First-principles data

1. CsInB2N2 (space group #187), NM calculation: r2SCAN+rVV10 density 3.64 g/cm³, cohesive energy Ec 5.23 eV per atom, density of states at the Fermi level 0.346 per eV per atom
2. ZnIn2(P2S6)2 (space group P2/c): r2SCAN+rVV10 average volume per atom 21.8 Å³ per atom
3. V8O15 (space group #12): r2SCAN meta-GGA shear modulus μ 63 GPa, elastic modulus 161 GPa
4. Zr2Ge (space group I4/mcm), (110) surface: r2SCAN meta-GGA E_surf 2.25 J m-2
5. CsSiTe2 (space group #121): r2SCAN meta-GGA density 3.19 g/cm³, cohesive energy Ec 3.12 eV per atom
6. ScInAl2O6 (space group #11): DD-RSH-CAM with spin-orbit coupling theoretical energy by which the lowest direct gap exceeds the band gap with the DD-RSH-CAM functional 0.00 eV
7. Cu2AlSi2As3Se2 (space group Imm2), interstitial H: r2SCAN, against HSE06's band edges defect formation energy of interstitial hydrogen in the +1 charge state for EF at the top of the valence band 1.56 eV
8. Ca3PbS4 (space group #11): r2SCAN meta-GGA magnetization M 0.00 μB/atom
9. HgPt4Te3 (space group Cm): r2SCAN meta-GGA average volume per atom 23.0 Å³ per atom
10. Ca16PtS15 (space group Im-3m): HSE06 hybrid DFT theoretical bandgap energy 3.76 eV
11. Ca4Y2WO8F4 (space group P-1), (02-1) surface: r2SCAN+rVV10 E_surf 0.91 J m-2
12. Li2W2O7 (space group #14): r2SCAN meta-GGA compression modulus 47 GPa
13. ReIr4 (space group #87), (231)-oriented surface: r2SCAN meta-GGA E_surf 3.01 J m-2
14. Tm5GaTe4 (space group #12): r2SCAN meta-GGA compression modulus 64 GPa
15. MnGeF8 (space group #12): r2SCAN+rVV10 average volume per atom 11.3 Å³ per atom
16. BeAl2Si2O8 (space group #142): r2SCAN meta-GGA compression modulus 223 GPa